Simulation summary

Compound, Space group, Theory, Local magnetic moment on Pu [μ_B]
Na3PuI6, "C2, no. 5", r2SCAN+U, 4.93